Computed values

Q: What does r2SCAN give for a neutral Sc self-interstitial (Sc<sub>i</sub>) in FeScSi (P4/nmm) (24-site supercell)?
A: The maximum atomic displacement in the host lattice is 0.311 angstrom.